DFT results

a-HfO2 with a surface OH coverage of 6.7 per nm², reaction O-H* + HfCpCl3 → O-HfCl3* + CpH (HfCpCl3 = trichloro(cyclopentadienyl)hafnium) at a full inhibitor layer of (dimethylamino)trimethylsilane (bound by SiMe3(NMe2) + H* → SiC3H9* + C2H7N; 2.5 per nm²), supercell area 1.19 nm², p_gas = 10 Pa
functional: transition-state theory on rev-vdW-DF2//r2SCAN+rVV10
remark: not checked against measurements; one patch of a glass that a learned potential made; with estimated vibrations
log10 of the site-normalized net reaction rate in s⁻¹ at 150 °C, with competing channels neglected: -16.5
log10 of the site-normalized net reaction rate in s⁻¹ at 250 °C, with competing channels neglected: -14.0
log10 of the site-normalized net reaction rate in s⁻¹ at 350 °C, with competing channels neglected: -12.2

a-SiO2 with a surface OH coverage of 4.1 per nm², reaction C6H6O3P* + H* → PhPO3H2 at a full inhibitor layer of phenylphosphonic acid (bound by PhPO3H2 + OH* → PC6H6O3* + H2O; 3.4 per nm²), simulation cell cross-section 1.45 nm²
functional: transition-state theory on rev-vdW-DF2//r2SCAN+rVV10
remark: r2SCAN+rVV10 missed its lab check on layers' densities and losses; one patch of a glass that a learned potential made; the saddle may be that of another motion; the slab has a lower form
Arrhenius activation energy of the forward reaction at 250 °C: 2.27 eV
lg(k_forward/s⁻¹) at 250 °C: -7.0
log10 of the rate constant of the reverse reaction in s⁻¹ at 250 °C: 11.1

clean (0001) facet of Ru, bis(cyclopentadienyl)cobalt adsorbed on a full inhibitor layer of bis(dimethylamino)dimethylsilane (bound by SiMe2(NMe2)2 → SiC6H17N2* + ½ H2; 1.9 per nm²), less one molecule per cell,, supercell area 1.57 nm², p_gas = 10 Pa
functional: transition-state theory on r2SCAN+rVV10
remark: not checked against measurements; with estimated vibrations
log10 of the equilibrium site occupancy (fraction of sites) by the intact molecule at 250 °C, neglecting reactions: -0.1

bare W(110), reaction Hf(NMe2)4 → C8H23HfN4* + H* (by C-H scission; Hf(NMe2)4 = tetrakis(dimethylamido)hafnium) at a full inhibitor layer of tris(dimethylamino)(methyl)silane (bound by SiMe(NMe2)3 → SiC5H15N2* + C2H6N*; 1.3 per nm²), 1.48 nm² cell, gas at 10 Pa
functional: transition-state theory on rev-vdW-DF2//r2SCAN+rVV10
remark: not checked against measurements; a product has no bond to the surface, and might desorb; an unconfirmed saddle; assumes that the H is carried off; the inhibitors move aside, over an unknown barrier; with estimated vibrations
log10 of the site-normalized net reaction rate in s⁻¹ at 150 °C, with competing channels neglected: -18.1
log10 of the site-normalized net reaction rate in s⁻¹ at 250 °C, with competing channels neglected: -16.0
log10 of the site-normalized net reaction rate in s⁻¹ at 350 °C, with competing channels neglected: -14.5

pristine (100) surface of TiN, MoO2Cl2 adsorbed on a full inhibitor layer of butylsilane (bound by SiH3(nBu) → SiC4H11* + ½ H2; 5.6 per nm²), less one molecule per cell,, simulation cell cross-section 1.78 nm²
functional: r2SCAN+rVV10
remark: it binds more strongly between the inhibitors
shortest molybdenum–hydrogen distance, from the molecule to an inhibitor: 3.34 Å
height of the precursor Mo atom above the topmost heavy atom of the undisturbed layer: 0.9 Å
total Bader charge of the adsorbed molecule: -0.19 e

clean (111) facet of Cu, (1,3-cyclohexadiene)(methylcyclopentadienyl)iridium adsorbed, supercell area 0.88 nm², p_gas = 10 Pa
functional: transition-state theory on optB88-vdW//r2SCAN+rVV10
remark: not checked against measurements
log10 of the equilibrium site occupancy (fraction of sites) by the intact molecule at 250 °C, neglecting reactions: -6.1